two-layer ZrSSe on SnSe2 heterostructure in the AbC AcB stacking, with S-Zr-Se sequence from the bottom in the top layer, stacking sequence read from the bottom up, capital letters denote anions, lattice-matched by strain by rev-vdW-DF2 (remark: not checked against measurements) → potential step ΔV (upper minus lower vacuum) -89.7 mV, ω_shear (rigid layers) 12.4 cm⁻¹, interlayer breathing mode frequency in the rigid-layer approximation 30.0 cm⁻¹
entrance-channel complex of the gas-phase Al(CH3)2Cl + CH3CH2OH → Al(CH3CH2O)(CH3)Cl + CH4 protolysis, in the singlet electronic state by ωB97M-V//ωB97X-D3(BJ) (remark: not checked against measurements) → H_rel (298 K, separated reactants as zero) -100.2 kJ mol⁻¹
C (space group Fd-3m, no. 227), C vacancy complexed with Mg on a lattice site, charge -3, spin 1/2, about Ci symmetry, nucleus: Mg with 6 C at 2.05 to 2.07 Å, part of the defect, 2.06 Å from the atom with the most spin by HSE06 hybrid DFT (remark: the isotropic part lacks core polarization) → magnesium-25 hyperfine interaction along the principal axis of weakest coupling 9.27 MHz, ²⁵Mg principal hyperfine coupling constant of intermediate magnitude 9.91 MHz, largest-magnitude ²⁵Mg A-tensor eigenvalue 10.0 MHz
non-crystalline In–Ga–Zn oxide with [In]:[Ga]:[Zn] = 3:1:2, H atom (neighbours Zn at 1.70 Å (which has 3 O), In at 1.91 Å (5 O), In at 2.18 Å (5 O); nearest O at 2.41 and 2.47 Å) at interstitial H (charge -1; as H on metal; nearest metals Zn at 1.7 Å, In at 1.9 Å, In at 2.2 Å, In at 2.8 Å and In at 3.2 Å) by HSE06 on r²SCAN geometries (remark: such values missed their lab check, which had only other elements; a learned potential made the glass; usually not the lowest form at this charge) → nuclear quadrupole coupling constant C_Q of ²H -0.039 MHz, quadrupolar asymmetry parameter ηQ 0.87
unmodified iridium (111), ordered monolayer of the phosphonic acid C6H7O3P (R-PO(OH)2 → RPO3* + H2, R = phenyl), grafting density 5.24 molecules/nm², 2 per simulation cell by rev-vdW-DF2 (remark: not checked against measurements; a thicker slab probably binds a little more strongly) → SAM formation energy per molecule vs the unfunctionalized surface and gas-phase precursor (negative if exothermic) -1.32 eV, ΔE_rxn per unit area (vs uncoated surface + gas, negative if exothermic) -6.9 eV/nm²
otherwise hydrogen-covered (0001) face of 4H-SiC with bilayer steps, reaction CH3Cl(g) → CH3* + Cl* (dissociative adsorption) at two neighbouring atoms of a step's edge (bare C and bare C), A = 2.62 nm² per surface cell by rev-vdW-DF2//r²SCAN+rVV10 (remark: r2SCAN+rVV10 missed its lab check on barriers; a higher saddle may lie on the way; a spin crossing wasn't calculated) → energy barrier measured from the adsorbed state 0.98 eV, energy of the transition state above the separated reactants 0.71 eV, activation energy for the back reaction 3.54 eV, effective energy barrier (largest climb from any state to any later state on the path) 0.98 eV
monoclinic ZrO2, Sc dopant on a Zr site complexed with a F dopant on an O site, charge +1, spin 1/2, on the O site with 3 Zr at a mean 2.09 Å, about C1 symmetry, nucleus: O with 1 Sc at 2.16 Å and 2 Zr at 2.19 to 2.26 Å, with the most spin by DD-PBE0 on HSE06 geometries → ¹⁷O isotropic hyperfine coupling constant -39.3 MHz, anisotropic ¹⁷O hyperfine coupling constant b (A∥ = a + 2b) -120 MHz, quadrupolar coupling constant χ of oxygen-17 -14.5 MHz, net spin within the atom's Voronoi cell 0.818 electrons
amorphous indium-zinc oxide (5:1 In:Zn), In atom (bonded to 6 O at 2.12 to 2.40 Å), no defects, quench #7 by r2SCAN meta-GGA (remark: such values missed their lab check, which had only other elements; a learned potential made the glass; the sign means little, as η is near 1) → ¹¹⁵In NMR quadrupolar coupling parameter C_Q 221 MHz, quadrupolar asymmetry parameter ηQ 0.91
amorphous indium-gallium oxide (1:1 In:Ga), In atom (neighbours O at 2.08, 2.08, 2.13, 2.19 and 2.23 Å; nearest metal Ga at 3.00 Å; 2.73 Å from the defect) at interstitial H (charge +1; as a hydroxyl; nearest metals Ga at 2.3 Å, Ga at 2.5 Å, In at 2.7 Å, In at 2.8 Å and Ga at 3.3 Å) by HSE06 on r²SCAN geometries (remark: such values missed their lab check, which had only other elements; a learned potential made the glass; includes a lasting rearrangement of the glass) → ¹¹⁵In NMR quadrupolar coupling parameter C_Q -230 MHz, quadrupolar asymmetry parameter ηQ 0.74
otherwise H-passivated (110) surface of Si, band of the Si-H stretch of SiH bonded to three Si (4 modes per cell) at the reacting site after the step SnCl4(g) → SnCl3* + Cl* (at two bonded surface atoms (bare Si and bare Si)), in-plane cell area of 1.3 nm² by DFT (PBEsol) (remark: the product may have lower forms) → intensity-weighted centroid of the harmonic frequencies 2107 cm⁻¹
H3PO4 attack on a Si(OH)2F-OSiH3 cluster representing SiO2 with Si–O bond rupture in aqueous medium, 4 additional explicit waters, etchant concentration 1 mol/L, associative mechanism, alternative to the lowest-energy path located by LC-ωPBE-D3(BJ)/SMD//B3LYP-D4 (remark: this method missed its lab check) → Δ‡G at 25 °C (greatest increase from the reactants or any preceding local minimum) 65.6 kJ mol⁻¹
grain-boundary P in fcc Cu, S11 (332)[1-10] symmetric tilt boundary, Cu substitutional site, 1.4 Å off the boundary plane, 1 solute/1.20 nm² by r2SCAN meta-GGA (remark: this method missed its lab check) → segregation energy ΔE_seg from a bulk Cu substitutional site (negative if bound) -0.14 eV
LiNbO3-type LiTaO3, Ce dopant on a Ta site by G₀W₀@r²SCAN + r²SCAN relaxation energies (remark: less sure for a partly filled d or f shell; the host's gap is unsure; not converged with the cell's size; not checked against measurements) → E(3+/1+) - E_VBM 0.93 eV, E(1−/2−) - E_VBM 4.43 eV
the third transition state in the aqueous cleavage of the Hf-O bond of Hf(OH)3-OTi(OH)3 (a cluster model of doped or mixed HfO2) by HF with H3O⁺, 3 further explicit waters, etchant at 1 mol/L, its parts already together, a path on which the metal first binds the new group; at this point: Hf-O breaks by ωB97M-V/SMD//B3LYP-D4 → Hf–O(leaving group) Wiberg bond index 0.10, IAO partial charge of the central Hf 1.82 e, IAO atomic charge on the departing O atom -0.79 e
ordered Mg0.75Cd0.25Te (space group P-43m, no. 215), Er dopant on a Cd site, ordered alloy, chemical potentials referenced to the elemental phases by r²SCAN+rVV10 with HSE06 band edges (remark: the guest's 4f shell is frozen; not checked against measurements) → formation energy (EF = Eg/2) -1.57 eV, favored charge state for the Fermi level at the gap center 1 e
wurtzite AlN (space group P63mc), Zn on Al's site next to Zr on Al's site, charge +1, spin 1/2, about Cs symmetry, nucleus: Al with 4 N at 1.87 to 1.90 Å, 1.9 Å from the atom with the most spin, mean of 2 alike by HSE06 hybrid DFT (remark: the isotropic part lacks core polarization) → ²⁷Al Fermi contact coupling A_iso -24.1 MHz, ²⁷Al anisotropic hyperfine constant b (A∥ = a + 2b) 1.00 MHz
near-interface V_O in a Hf0.5Zr0.5O2/SiO2/Si(001) heterostructure, 2.2 Å into the amorphous SiO2 from interface 4, the lower (001) face of Si against SiO2, at a site bonded to 2 Si, Fermi level at the VBM of Si, against O2 molecules by r2SCAN meta-GGA (remark: one site in one model; not checked against measurements) → formation energy, charge state +1 5.89 eV, formation energy, charge state 0 5.30 eV
hexagonal wurtzite Al0.86B0.14N(0001) slab between the Si-terminated (111) surfaces of two CoSi2 electrodes shorted together, 8 cation planes, ordered alloy with zigzag chains of the minority cation, fluorite-type CoSi2 strained to the film, abrupt single-domain model by LDA on r²SCAN+rVV10 geometries (remark: the same calculation in HSE06 missed its lab check; the electrode is strained by up to 7.1%; an electrode reconstructed) → n-type SBH (polarization away from the interface) 2.38 eV, electron barrier height for polarization directed toward the interface 2.60 eV, hole Schottky barrier height with polarization pointing away from the interface 2.20 eV, hole Schottky barrier height with polarization pointing toward the interface 1.98 eV
Re (space group P63/mmc), Os on Re's site at the I2 stacking fault on (0001) by r2SCAN meta-GGA (remark: this method missed its lab check) → change in fault energy per 1% of sites, estimated for a dilute random solid solution 12.6 mJ/m²
layered hexagonal phase of AlN containing calcium at 16.7% and silicon at 16.7% of the cation sites, constrained to stay flat, εxx = εyy = 0% referred to the wurtzite phase's (0001) plane, one SQS realization, Al32Ca8Si8N48 by DFT (PBEsol) (remark: not checked against measurements) → a-axis length 3.187 angstrom, cell length c 4.638 angstrom
bilayer of GaSe-type Ga2SeTe (Te-Ga-Ga-Se from the bottom) on SnSe2 in AbC BaaB stacking, stacking sequence read from the bottom up, capital letters denote anions, lattice-matched by strain by HSE06 on r²SCAN+rVV10 geometries (remark: not checked against measurements) → calculated bandgap energy 0.25 eV
dissociation of adsorbed Si(CH3)2(CHCH2) into adsorbed Si(CH3)2 and CH2CH on the (101) surface of θ-CuAl2, Al/Cu-terminated by r²SCAN+rVV10//rev-vdW-DF2 (remark: the same calculation in rev-vdW-DF2 missed its lab check) → intrinsic activation energy of the surface step, from the adsorbed reactant 0.30 eV
dissociation of adsorbed N2H4 into NH2NH* and H* on Ru(0001) bearing 1.3 hexafluoroacetylacetonate per nm², 1.59 nm² cell, hfac: hexafluoroacetylacetonate by optB88-vdW//rev-vdW-DF2 (remark: the same calculation in rev-vdW-DF2 missed its lab check on clean surfaces' barriers; the clean surface's cell may differ in width) → ETS(covered) − ETS(clean), both relative to the gas phase -0.47 eV
thermal ALD of NiAl on Al/Ni-terminated NiAl(110) from Ni(dmap)2, then AlI3, then H2, doses: 10 Pa for 2 s then 100 Pa for 10 s then 100 Pa for 10 s, with 5 s purges, dmap: 1-dimethylamino-2-propoxide by a mean-field microkinetic model on optB88-vdW//rev-vdW-DF2 (worse than guessing on published processes) (remark: this model missed its lab check; growth from the precursor alone may be false; the model has no sink for the precursor's carbon, so any that stays limits growth; saturation is unsure, as dense layers rebuild the surface; unlimited, CVD-like growth from an endless supply of gas, off the film's composition, with solid C favoured) → net areal density of Al atoms added per cycle at 200 °C 0.038 atoms/nm², net areal density of Ni atoms added per cycle at 200 °C 4.8 atoms/nm²
α-Al2O3, Cu interstitial defect complexed with a Ca dopant on an Al site, charge -1, spin 1/2, about C3 symmetry, nucleus: O with 4 Al at 1.80 to 2.00 Å, 4.42 Å from the atom with the most spin, mean of 3 alike by HSE06 hybrid DFT (remark: this charge is never the stable one; the sign means little, as η is near 1) → quadrupolar coupling constant χ of oxygen-17 -2.19 MHz, electric field gradient asymmetry parameter 0.96
gas-phase reaction Al(CH3O)(CH3)2 + CH3OH → Al(CH3O)2(CH3) + CH4 by ωB97M-V//ωB97X-D3(BJ) → heat of reaction ΔH at 298 K -137.3 kJ mol⁻¹, reaction free energy ΔG at 100 °C and 1 bar -126.8 kJ mol⁻¹, reaction free energy ΔG at 200 °C and 1 bar -123.5 kJ mol⁻¹, reaction free energy ΔG at 300 °C and 1 bar -120.0 kJ mol⁻¹, reaction free energy ΔG at 400 °C and 1 bar -116.3 kJ mol⁻¹
a 6-layer stack of MoS2 in AbA CaC AbA CaC AbA BcB stacking, sites lettered from the bottom, anions in capitals by optB86b-vdW (remark: not checked against measurements) → interlayer gap d between layers 1 and 2 from the bottom, measured between facing atomic planes 3.039 angstrom, interlayer gap d between layers 2 and 3 from the bottom, measured between facing atomic planes 3.036 angstrom, interlayer gap d between layers 3 and 4 from the bottom, measured between facing atomic planes 3.036 angstrom, interlayer gap d between layers 4 and 5 from the bottom, measured between facing atomic planes 3.036 angstrom, interlayer gap d between layers 5 and 6 from the bottom, measured between facing atomic planes 3.038 angstrom
MoO2Br2* + Si* -> MoO2Br* + SiBr* step on the Si-terminated Mo5Si3(110) slab by harmonic transition-state theory on rev-vdW-DF2 (remark: this method missed its lab check on barriers) → base-10 logarithm of the per-site forward rate constant in s⁻¹ at 200 °C and unit coverages 2.9, base-10 logarithm of the per-site forward rate constant in s⁻¹ at 300 °C and unit coverages 4.7, base-10 logarithm of the per-site forward rate constant in s⁻¹ at 400 °C and unit coverages 6.0, log10 of the site-normalized backward rate constant in s⁻¹ at unit coverages, 300 °C -0.4
rutile TiO2 (space group P42/mnm), Mg on Ti's site next to a vacancy of O, charge +1, spin 1/2, about C1 symmetry by HSE06 hybrid DFT (remark: this charge is never the stable one) → total spin-up minus spin-down population of the Mg atoms -0.01 electrons, total spin-up minus spin-down population of the O atoms 1.06 electrons, total spin-up minus spin-down population of the Ti atoms -0.05 electrons
the reaction SiH3Cl* → SiH3* + Cl* on Si-terminated NbSi2(10-12) precovered with 9.1 Cl per nm², 1.53 nm² cell by r²SCAN+rVV10//rev-vdW-DF2 (remark: the same calculation in rev-vdW-DF2 missed its lab check on clean surfaces' barriers; the layer has a lower arrangement that the search missed; the barrier may be too high, as the path starts above the reactants' lowest state; the surface itself rearranges; counts from the reactant's rearranged layer; the top may be too high, as its layer is in a higher form than the reactant's; the search may have missed a lower arrangement of the layer; may include a further rebuilding of the surface) → apparent activation energy relative to the gas-phase reactant 2.62 eV
aqueous reaction H2O + C6H16OSi4 (SMILES O[Si]12C[SiH]3C[SiH](C[SiH](C3)C1)C2) → C6H18O2Si4 (SMILES C[SiH]1C[SiH]2C[SiH](C1)C[Si](O)(O)C2), undissociated species, c = 1 mol/L, pure H2O as implicit solvent only by DLPNO-CCSD(T)/CBS//B3LYP-D4 plus ωB97M-V/SMD solvation (remark: checked against only a few measurements) → free energy of reaction ΔGr (T = 25 °C) -58.7 kJ mol⁻¹
CuCl2(001), reaction Cu(CF3COO)* + Cl* → Cu vacancy + CuCl(CF3COO)(g) at a top Cu atom (originally bonded to 4 Cl), 1.67 nm² cell by r²SCAN+rVV10 (remark: not checked against measurements; a lower magnetic state may exist) → energy cost of releasing the etch product from the surface into the gas phase 3.07 eV